WSe2, sheet by PBEsol -> lattice constant a 3.273 Å, mean distance to the nearest neighbour 2.525 Å, height between the outermost atoms 3.349 Å, shortest distance from W to its first shell of neighbours 2.525 Å, longest distance from W to its first shell of neighbours 2.525 Å
Nb3AlC2 (P63/mmc), -1% biaxial strain in the (0001) plane by r2SCAN -> lattice constant a 3.085 Å, lattice constant c 19.34 Å, density 6.872 g/cm³, mean distance to the nearest neighbour 2.301 Å, shortest distance from C to its first shell of neighbours 2.179 Å, longest distance from C to its first shell of neighbours 2.221 Å
Fe3PtNi4 (P4/mmm), +1% uniaxial strain along [001] by PBEsol -> lattice constant a 5.040 Å, lattice constant c 3.603 Å, density 10.84 g/cm³, mean distance to the nearest neighbour 2.498 Å, shortest distance from Pt to its first shell of neighbours 2.520 Å, longest distance from Pt to its first shell of neighbours 2.555 Å
Ni3Cu3Sn2 (R-3m) by PBE -> lattice constant a 4.272 Å, lattice constant c 20.97 Å, density 9.083 g/cm³, mean distance to the nearest neighbour 2.559 Å, shortest distance from Cu to its first shell of neighbours 2.513 Å, longest distance from Cu to its first shell of neighbours 2.988 Å
CsP4F13 (I-4), -1.5% uniaxial strain along [001] by PBE -> lattice constant a 9.993 Å, lattice constant c 6.785 Å, density 2.469 g/cm³, mean distance to the nearest neighbour 1.756 Å, shortest distance from P to its first shell of neighbours 1.610 Å, longest distance from P to its first shell of neighbours 1.647 Å
ordered SnS1.5Se0.5 (Imm2), +0.75% biaxial strain in the (001) plane by r2SCAN -> lattice constant a 7.481 Å, lattice constant b 7.582 Å, lattice constant c 10.47 Å, density 4.613 g/cm³, mean distance to the nearest neighbour 2.597 Å, shortest distance from Sn to its first shell of neighbours 2.570 Å
Nb2Se2STe, 2D slab, -1% uniaxial strain in its plane, at right angles to a shortest lattice vector by PBEsol -> lattice constant a 3.438 Å, lattice constant b 5.924 Å, mean distance to the nearest neighbour 2.539 Å, height between the outermost atoms 3.495 Å, shortest distance from Nb to its first shell of neighbours 2.424 Å, longest distance from Nb to its first shell of neighbours 2.794 Å
Ge5SSeTe3 (Cm), +3% uniaxial strain along [010] by PBE -> lattice constant a 7.480 Å, lattice constant b 4.224 Å, lattice constant c 16.59 Å, density 5.477 g/cm³, mean distance to the nearest neighbour 2.681 Å, shortest distance from Se to its first shell of neighbours 2.626 Å
ZrPtSi4 (Amm2) by PBEsol -> lattice constant a 4.139 Å, lattice constant b 3.554 Å, lattice constant c 12.41 Å, density 7.252 g/cm³, mean distance to the nearest neighbour 2.616 Å
FeCoNi (P3m1) by PBE -> lattice constant a 2.498 Å, lattice constant c 6.199 Å, density 8.597 g/cm³, mean distance to the nearest neighbour 2.498 Å, shortest distance from Ni to its first shell of neighbours 2.498 Å, longest distance from Ni to its first shell of neighbours 2.516 Å
Sn2CSi5 (Cmm2), -1.5% uniaxial strain along [010] by r2SCAN -> lattice constant a 7.627 Å, lattice constant b 7.646 Å, lattice constant c 5.546 Å, density 4.003 g/cm³, mean distance to the nearest neighbour 2.209 Å, shortest distance from Sn to its first shell of neighbours 2.290 Å
Sc3Fe5C2 (P4/mbm) by PBE -> lattice constant a 9.052 Å, lattice constant c 2.885 Å